Calculated properties

compound & symmetry & case & theory & result \\
\hline
Cu2SiSe3 & Cc & - & DFT-HSE06 & formation energy -0.43 eV/atom \\
SmScSe$_{3}$ & Cmcm & - & DFT-HSE06 & formation energy -2.05 eV/atom \\
Ag2CdZn & P4/mmm & - & DFT-r2SCAN & rms electron velocity at the Fermi level 14.43 10⁵ m/s; Drude plasma frequency for E ∥ a 8.81 eV; b-axis plasma frequency 8.81 eV; plasma frequency for light polarized along c 7.86 eV \\
Sn$_{2}$Se$_{3}$ & Pnma & temperature: 300, bands: hse06, carriers: electrons, doping: 19 & AMSET without the carriers' screening of phonons (r2SCAN's bands fitted to HSE06's, with spin-orbit coupling) & AMSET thermopower at n = 10¹⁹ cm⁻³ and T = 300 K -332 μV/K; AMSET power factor at 300 K and optimal electron doping 19.2 μW/(cm K²); (S²σ)_max along the best-performing axis (n-type, T = 300 K, AMSET) 27.9 μW/(cm K²); AMSET n-type PF_best/PF_worst at 300 K and the optimal doping for the best axis 2.7; zT_max (n-type, 300 K, assumed κ$_{lat}$) 0.36 \\